Calculated properties

compound	symmetry	case	theory	mean outward NN displacement Δr around the defect [Å]	displacement d$_{max}$ of the most displaced host atom [Å]
Mo2CB	R-3m	neutral B vacancy, 28-atom cell	DFT-LDA	0.093	0.114
In6AlAs7	I-4m2	neutral As vacancy (site 2 of 4), 28-atom cell	DFT (PBEsol)	-0.180	0.993